Calculated properties

Calculations on the reaction Ru(CH3)Cp(CO)2* + H* → Ru(CH3)(CO)2* + CpH* on Ru(0001) with harmonic transition-state theory on optB88-vdW//rev-vdW-DF2 (remark: the same calculation in rev-vdW-DF2 missed its lab check on barriers; only an estimate, as no saddle converged) yield a base-10 logarithm of the per-site forward rate constant in s⁻¹ at 200 °C and unit coverages of 3.7, a base-10 logarithm of the per-site forward rate constant in s⁻¹ at 300 °C and unit coverages of 5.5, a base-10 logarithm of the per-site forward rate constant in s⁻¹ at 400 °C and unit coverages of 6.8 and a log10 k_b (s⁻¹ per site, unit coverages) at 300 °C of 2.7.
With harmonic transition-state theory on RPBE//rev-vdW-DF2, we obtain for Rh(C2H5)Cl2(a) → RhCl2(a) + C2H5(a), RhAl(110), Al/Rh termination a log10 k_f(200 °C) in s⁻¹ of 0.7, a log10 k_f(300 °C) in s⁻¹ of 2.7, a log10 k_f(400 °C) in s⁻¹ of 4.2 and a log10 k_b (s⁻¹ per site, unit coverages) at 300 °C of 1.9.